Simulation summary

a-InGaZnO4 model prepared by cooling at 3 K/ps, O atom (neighbours Ga at 1.93 Å (which has 4 O), In at 2.11 Å (5 O), In at 2.20 Å (5 O)), undefected host, quenched structure no. 6, broadening width 1 eV, energies corrected to reproduce the experimental peak in ZnO / LAK with a full core hole on r2SCAN geometries (remark: such values missed their lab check; a learned potential made the glass) / O K-edge onset energy (σ = 0.25 Mb) 531.27 eV / center of gravity of the O K-edge absorption from 528 to 548 eV 538.47 eV / energy position of peak 1 of 5 in the O K-edge X-ray absorption near-edge structure 532.6 eV / O K-edge XAS peak position (peak 2 of 5) 535.1 eV / energy position of peak 3 of 5 in the O K-edge absorption spectrum 537.8 eV / O K-edge XANES peak energy (peak 4 of 5) 539.5 eV
amorphous indium-gallium oxide (1:5 In:Ga), O atom (neighbours Ga at 1.86 Å (which has 4 O), Ga at 1.90 Å (5 O), Ga at 1.90 Å (5 O)), undefected host, quenched structure no. 6, broadening width 1 eV, energies corrected to reproduce the experimental peak in ZnO / LAK with a full core hole on r2SCAN geometries (remark: such values missed their lab check; a learned potential made the glass) / O K-edge onset energy (σ = 0.25 Mb) 533.16 eV / center of gravity of the O K-edge absorption from 528 to 548 eV 538.89 eV / energy of the sole O K-edge XANES peak 536.7 eV